r²SCAN+rVV10 run on vacuum-separated ZrO2 (101) slab containing 12 cation planes and constructed from the non-centrosymmetric orthorhombic structure (space group Pca2_1), c as the polar axis, uptake of 3 H2O per surface plus transfer of 1 H⁺ from the positive to the negative surface, cell area 37 Å² (remark: not checked against measurements; sensitive to the arrangement of H; the k-mesh can miss a band edge) finished: ionisation energy (polarization's positive face) = 5.53 eV, ionisation energy (polarization's negative face) = 5.39 eV, electron affinity (polarization's positive face) = 1.34 eV, electron affinity (polarization's negative face) = 1.20 eV, computed band gap (counting any surface states) = 4.19 eV
r²SCAN+rVV10 run on a free-standing (111) film of 5 cation layers cut from cubic P-43m HfO2, at -6% biaxial strain, bare, held to its symmetry (remark: not checked against measurements; keeps its phase only while its symmetry is held; the k-mesh can miss a band edge) finished: ionisation energy (polarization's positive face) = 7.24 eV, ionisation energy (polarization's negative face) = 7.56 eV, electron affinity (polarization's positive face) = 2.79 eV, electron affinity (polarization's negative face) = 3.11 eV, computed band gap (counting any surface states) = 4.45 eV
r²SCAN+rVV10 run on vacuum-separated Hf0.5Zr0.5O2 (111) slab containing 8 cation planes and constructed from the non-centrosymmetric orthorhombic structure (space group Pca2_1), polar axis: c, ordering: alternate Hf/Zr planes, surface substitution: O → 2 F, count on each face: 4 per 45 Å² cell (remark: the same calculation in HSE06 missed its lab check; the k-mesh can miss a band edge) finished: ionisation energy (from the bulk band edge, polarization's positive face) = 7.79 eV, ionisation energy (from the bulk band edge, polarization's negative face) = 10.61 eV